DFT results

Compound & Space group & Theory & Remark & Mixing enthalpy with respect to I4/mmm Zr8Ni and I4/mmm Nb8Ni [meV per atom] \\
\hline
orthorhombic Zr7NbNi & Fmm2 & HSE06 hybrid DFT & doubtful: the cell and its end members may not have kept one structure & 51.78 \\
tetragonal Zr4Nb4Ni & I4/mmm & PET-OMat-S (machine-learned potential) & doubtful: the cell and its end members may not have kept one structure & 123.4 \\